Calculated properties

Formula & Space group & System & Functional & Remark & Result \\
\hline
otherwise bare Si(001)-(2×1) & - & reaction F* + H* → HF(g) (recombinative desorption) at facing atoms of two dimer rows (Si-F and Si-H), surface supercell of 2.36 nm² & transition-state theory on r2SCAN+rVV10 & this method missed its lab check on barriers; a state with two lone dangling bonds may have a lower, spin-polarized form & log10 of the rate constant of crossing the barrier in s⁻¹ (400 °C) -8.7; log10 of the rate constant of crossing the barrier in s⁻¹ (600 °C) -3.6; log10 of the rate constant of crossing the barrier in s⁻¹ (800 °C) -0.3; log10 of the rate constant of crossing the barrier in s⁻¹ (1000 °C) 1.9 \\
cluster of 5 Mg atoms on adsorbate-free tetragonal W$_{2}$N(001) isostructural with β-Mo$_{2}$N & - & most stable isomer lying flat on the surface & PBEsol & the surface is metastable, as it has a lower form & shortest Mg-Mg distance within the cluster 3.04 Å; shortest distance to a surface N atom 2.12 Å; net Bader charge on the cluster 5.51 e; net Hirshfeld spin moment on the cluster 0.0 μB; adhesion energy against the free cluster frozen in this shape (positive if bound) 10.75 eV \\
Mo$_{5}$Si$_{3}$ & I4/mcm, tetragonal & single additional Mo atom, on a Si site, having kicked out the Si atom & PBEsol + defect scattering theory & not checked against measurements; less reliable, as a host atom has left its site & residual resistivity in the dilute limit (averaged over directions) 115 μΩ cm per at.% \\
polar orthorhombic Hf$_{0.5}$Zr$_{0.5}$O$_{2}$ (space group 29) with cation-site Li at 6.25% and compensating O vacancies on 4.69% of the O sublattice & - & stress-free, Hf$_{15}$Zr$_{15}$Li$_{2}$O$_{61}$ SQS supercell, one configuration & r2SCAN & not checked against measurements; the polar phase is strongly distorted & Hill bulk modulus 187 GPa; Hill shear modulus 83 GPa \\
initially bare Rh(111), after adsorbing 1.3 Cl per nm² & - & reaction 1/2 Cl2(g) → Cl(surface), 0.75 nm² cell & r2SCAN+rVV10 & this method missed its lab check; its electronic state is in doubt; r2SCAN+rVV10's magnetism here may be an artefact & mean reaction energy (from zero up to this coverage) -2.44 eV \\
Pt thermal ALD process Pt(CH$_{3}$)$_{2}$(CO)$_{2}$/O$_{2}$/H$_{2}$ on Pt(111) & - & doses: 10 Pa for 2 s then 100 Pa for 10 s then 100 Pa for 10 s, with 5 s purges & a mean-field microkinetic model on RPBE//rev-vdW-DF2 (worse than guessing on published processes) & this model missed its lab check; the model has no sink for the precursor's carbon, so any that stays limits growth; saturation is unsure, as dense layers rebuild the surface; self-limited growth, with solid C favoured & net Pt growth per cycle (100 °C) 1.3 atoms/nm²; net Pt growth per cycle (200 °C) 2.4 atoms/nm²; net Pt growth per cycle (300 °C) 2.6 atoms/nm² \\
hexagonal InN (P63mc) in which Te substitutes for 2.78% of the N (dopant concentration 8.9×10²⁰ cm⁻³) & - & regularly spaced neutral dopants, constrained to the pristine r2SCAN cell, no SO coupling & TASK on r2SCAN geometries & the same calculation in HSE06 missed its lab check & rise of the absorption edge (undoped host with as many electrons in rigid bands) 1.693 eV; optical effective mass (undoped host with as many electrons in rigid bands) 0.390 m_e; unscreened plasma energy (undoped host with as many electrons in rigid bands) 1.77 eV \\
hydroxylated anatase TiO$_{2}$(001) surface (4.7 terminal OH/nm²) & - & surface Ti atom (bonded to 5 O, and to N of the adsorbate; 1.5 Å below the adsorbate-free surface's top heavy atom) beside intact adsorbed pyridine, 0.78 nm⁻² coverage & PBEsol ΔSCF on r2SCAN+rVV10 geometries & the real surface's full reconstruction is left out; less sure for a transition metal in a compound & core-level Ti 2p3/2 binding-energy shift (relative to the substrate's own line) -0.05 eV \\
amorphous ternary oxide containing indium and gallium in a mole ratio of 1 to 5 & - & O atom (neighbours Ga at 1.81 Å (which has 4 O), Ga at 1.85 Å (4 O), In at 2.18 Å (5 O); 3.27 Å from the defect) at an O vacancy holding one H (charge +1; as H on metal; the missing O was bonded to 1 In and 2 Ga; nearest metals Ga at 1.6 Å, In at 2.3 Å, Ga at 2.7 Å, Ga at 2.9 Å and Ga at 3.2 Å) & LAK on r2SCAN geometries & such values missed their lab check; a learned potential made the glass; includes a lasting rearrangement of the glass & quadrupole coupling C_Q of ¹⁷O 5.69 MHz; field-gradient asymmetry η 0.38 \\
amorphous In-Ga-Zn oxide (In:Ga:Zn = 3:2:1) & - & Zn atom (bonded to 5 O at 1.95 to 2.20 Å), defect-free, quenched sample 3 & r2SCAN & such values missed their lab check; a learned potential made the glass & quadrupole coupling C_Q of ⁶⁷Zn -14.3 MHz; field-gradient asymmetry η 0.75 \\
Ru-for-Al substitution at the NiAl(110)‖bcc-Ta(110) coincidence interface & - & one impurity atom per 0.70 nm², near-coincidence match of 2:3 surface cells, in-plane rotation 0°, misfit accommodated by straining the tantalum 0.1% and 0.1% & r2SCAN & this method missed its lab check; an idealized interface, with no sites tried inside the Ta; the conductor would break within itself first & Rice-Wang change in the work of separation per solute atom (negative if embrittling) (solute on the Ta fracture surface) 1.35 eV; change in the work of separation per area (solute on the Ta fracture surface) 0.31 J/m² \\
otherwise clean AlAs(001)-c(4×4)β & - & reaction C(CH3)3* → H* + CH2C(CH3)2(g) (β-hydride elimination; the group's β H atom goes to a surface As atom that is two bonds from its site) at the two atoms of one dimer (As-C(CH3)3 and bare As), mid-block dimer, 1.28 nm² periodic cell & r2SCAN+rVV10 & not checked against measurements & reaction energy (to the separated products) 1.32 eV; reaction energy (to the adsorbed products, before desorption) 0.98 eV; desorption energy of the gaseous product 0.35 eV \\
InGaZnO4 & P2/m & W on In's site next to interstitial O, with its cations ordered, on the In site with 6 O neighbours at a mean 2.19 Å, net spin 1 μB at charge +2 and 0 μB at charge +1, in a metastable form at charge +1 & r2SCAN & one charge is never the lowest (negative U) & mass-weighted displacement ΔQ between the charge states (+2/+1) 4.27 amu^½ Å; largest displacement of an atom between the charge states (+2/+1) 0.24 Å \\
surface reaction Mo(CH$_{2}$CHCH$_{2}$)$_{4}$_ads → Mo(CH$_{2}$CHCH$_{2}$)$_{3}$(CH$_{2}$CHCH)_ads + H_ads on Mo(110) with 11.4 × 10¹⁴ cm⁻² of preadsorbed H & - & A = 1.75 nm² & harmonic transition-state theory on r2SCAN+rVV10//rev-vdW-DF2 & the same calculation in rev-vdW-DF2 missed its lab check on clean surfaces' barriers; any barrier to entering the layer is left out; may be too fast, as any rise to the separated fragments isn't counted & log10 of the reaction probability per collision from the gas (300 °C, if the layer doesn't block it) 0.0 \\
thermal ALD of RuAl on Al-terminated RuAl(100) from Ru(acac)2(CO)2, then Al(N(CH3)2)3, then H2 & - & doses: 10 Pa for 2 s then 100 Pa for 10 s then 100 Pa for 10 s, with 5 s purges, acac: acetylacetonate & a mean-field microkinetic model on r2SCAN+rVV10//rev-vdW-DF2 (worse than guessing on published processes) & this model missed its lab check; the precursor already loosens a ligand as it lands; the model has no sink for the precursor's carbon, so any that stays limits growth; saturation is unsure, as dense layers rebuild the surface; no growth of RuAl, with solid C favoured; that may be false, as this functional puts deposition too far uphill & net Al growth per cycle (100 °C) 0.00 atoms/nm²; net Ru growth per cycle (100 °C) 0.00 atoms/nm² \\
Sn-substituted AlP (F-43m, Al-site dopant fraction 6.25%, dopant concentration 1.5×10²¹ cm⁻³) & - & regularly spaced neutral dopants, constrained to the pristine r2SCAN cell, no SO coupling & r2SCAN & the same calculation in HSE06 missed its lab check & theoretical change in the band gap on doping (between the host-like band edges) -0.023 eV \\
In+Y co-substituted rocksalt AlN (cation-site fractions: 16.7% In, 16.7% Y) & - & stress-free, Al$_{32}$In$_{8}$Y$_{8}$N$_{48}$ SQS supercell, one configuration & r2SCAN+rVV10 & - & effective coordination number of N 5.0; mean bond length of N 2.098 Å \\
monoclinic HfO$_{2}$ & P2$_{1}$/c, monoclinic & aluminum-for-hafnium substitution next to a niobium-for-hafnium substitution, ground-state structure at each charge state q & HSE06 & the pair may not be bound; its two charges lie on unlike sites or axes; not checked against measurements & transition level above valence band (-1/-2) 4.70 eV; pressure coefficient of the transition level's height above the valence band (-1/-2) 24 meV/GPa; pressure coefficient of the transition level's depth below the conduction band (-1/-2) -24 meV/GPa \\
gaseous RuO(cymene) & - & cymene: p-cymene & ωB97X-D3(BJ) & - & dipole moment 5.55 D \\
α-quartz SiO$_{2}$(0001) with 9.7 geminal silanols per nm², after adding 5.6 HCl per nm² & - & one impact of a neutral 25 eV Ar atom, normal incidence at 0 K, aimed 0.1 Å off the highest Si, the path missing an Cl 0.6 Å above the top by 1.22 Å and an Si 1.1 Å below the top by 0.10 Å, z measured downward from the host's highest atom, negative above it & r2SCAN molecular dynamics & one trajectory, not a mean & depth of the projectile (at 35.9 fs) -0.89 Å; depth of the projectile (at 47.9 fs) -0.52 Å; depth of the projectile (at 94.4 fs) -0.68 Å; depth of the projectile (at 170.9 fs) -1.71 Å; depth of the projectile (at 212 fs) -2.12 Å; depth of the projectile (at 289.3 fs) -3.27 Å \\
N dangling bond backed by two Si in which Se replaces the N, close to the interface of Si$_{3}$N$_{4}$ and the polar faces of Al$_{0.25}$Ga$_{0.75}$N & - & 3.3 Å inside a-Si$_{3}$N$_{4}$, from interface 1, the metal face (0001) of Al$_{0.25}$Ga$_{0.75}$N against Si$_{3}$N$_{4}$ & HSE06 & one site in one model; one charge is only metastable; includes a wider rearrangement of the stack; this method missed its lab check & transition level above valence band of Al0.25Ga0.75N (0/-1) 3.89 eV; transition level above valence band of Al0.25Ga0.75N (0/-2) 3.80 eV \\
AlN & - & scandium-for-aluminum substitution next to a zirconium-for-aluminum substitution, ground-state structure at each charge state q & r2SCAN & not checked against measurements & lowest principal value of the elastic dipole (positive if it expands the crystal) (charge -1, Fermi level at the valence band top) 6.8 eV; middle principal value of the elastic dipole (positive if it expands the crystal) (charge -1, Fermi level at the valence band top) 32.7 eV; highest principal value of the elastic dipole (positive if it expands the crystal) (charge -1, Fermi level at the valence band top) 32.9 eV \\
S on Al sites at the coincidence-matched interface of N-terminated wurtzite AlN(000$\bar{1}$) with Al$_{3}$Sc(111) & - & 1 solute per 1.16 nm², 4:13 surface unit cell match, twist angle 13.9°, AlN strain 3.2% and 3.2% & r2SCAN & this method missed its lab check; an idealized interface, with no sites tried inside the AlN; the conductor would break within itself first; the fracture surfaces are metastable & Rice-Wang change in the work of separation per solute atom (negative if embrittling) (solute on the Al3Sc fracture surface) -1.10 eV; change in the work of separation per area (solute on the Al3Sc fracture surface) -0.15 J/m² \\
decomposition of H$_{2}$O$_{2}$* to OOH* + H* over Ir(111) in the presence of coadsorbed cyclopentadienyl (Cp) at 1.9 nm⁻² & - & A = 1.61 nm² & optB88-vdW//rev-vdW-DF2 & the same calculation in rev-vdW-DF2 missed its lab check on clean surfaces' barriers; an adsorbed state may be short-lived; the layer has a lower arrangement that the search missed & reverse activation barrier from the separately adsorbed products 0.77 eV \\